Calculated properties

compound	system	method	remark	result
the reaction Rh(acac)(CO)2* → Rh(acac)(CO)* + CO* on Rh(111) precovered with 10.2 H per nm²	1.57 nm² cell, acac: acetylacetonate	RPBE//rev-vdW-DF2	-	activation barrier from the adsorbed reactant 0.29 eV; energy of the transition state relative to the gas-phase reactant -0.11 eV; energy of the transition state less that on the clean surface, both relative to the gas 0.32 eV
reaction Mo((CH3)3CN)* → Mo(CH3C(CH2)(CH3)N)* + H* on Mo(321)	-	RPBE//rev-vdW-DF2	-	activation barrier from the adsorbed reactant 0.87 eV
the reaction Ru(Cp)* → Ru(cyclo[CCHCHCHCH])* + H* on Ru(0001) precovered with 3.9 O per nm²	1.02 nm² cell	rev-vdW-DF2	this method missed its lab check on clean surfaces' barriers	activation barrier from the adsorbed reactant 0.95 eV; reverse activation barrier from the separately adsorbed products 0.42 eV; energy of the transition state less that on the clean surface, both relative to the gas 0.53 eV
CH2* → CH* + H* on the Si-terminated (10-11) surface of hexagonal MoSi2	-	r2SCAN+rVV10//rev-vdW-DF2	the same calculation in rev-vdW-DF2 missed its lab check	activation barrier from the adsorbed reactant 0.92 eV
the reaction SiC* → C* + Si* on Al-terminated γ-TiAl(110)	-	rev-vdW-DF2	this method missed its lab check	activation barrier from the adsorbed reactant 0.69 eV
the reaction CCC* → C2* + C* on Si-terminated C54-TiSi2(111)	-	optB88-vdW//rev-vdW-DF2	the same calculation in rev-vdW-DF2 missed its lab check; the surface itself rearranges	activation barrier from the adsorbed reactant 1.16 eV
surface decomposition of AlCl3F* to AlCl3* + F* on the Al termination of Al3Ta(110)	-	optB88-vdW//rev-vdW-DF2	the same calculation in rev-vdW-DF2 missed its lab check	activation barrier from the adsorbed reactant 0.34 eV
ligand-loss step Al(N(CH3)2)I_ads → AlI_ads + N(CH3)2_ads on the Al/Sc-terminated Al3Sc(111) slab	-	optB88-vdW//rev-vdW-DF2	the same calculation in rev-vdW-DF2 missed its lab check	activation barrier from the adsorbed reactant 0.72 eV
surface reaction SiH4_ads → SiH3_ads + H_ads on single-crystal Cu(111)	-	optB88-vdW//rev-vdW-DF2	the same calculation in rev-vdW-DF2 missed its lab check	activation barrier from the adsorbed reactant 0.05 eV; energy of the transition state relative to the gas-phase reactant -0.12 eV
the reaction CH3CH(CH3)OH* → CH3C(CH3)OH* + H* on Ir(111)	-	rev-vdW-DF2	this method missed its lab check	activation barrier from the adsorbed reactant 0.80 eV; energy of the transition state relative to the gas-phase reactant -0.06 eV
SiCl3OH* dissociation to SiCl3* + OH* on Si-terminated WSi2(112) (tetragonal phase)	-	r2SCAN+rVV10//rev-vdW-DF2	the same calculation in rev-vdW-DF2 missed its lab check; the saddle is mainly another motion than the bond's breaking	activation barrier from the adsorbed reactant 0.81 eV; energy of the transition state relative to the gas-phase reactant 0.21 eV
surface reaction AlF3_ads → AlF2_ads + F_ads on single-crystal W(110)	-	r2SCAN+rVV10//rev-vdW-DF2	the same calculation in rev-vdW-DF2 missed its lab check	activation barrier from the adsorbed reactant 0.60 eV; energy of the transition state relative to the gas-phase reactant -1.75 eV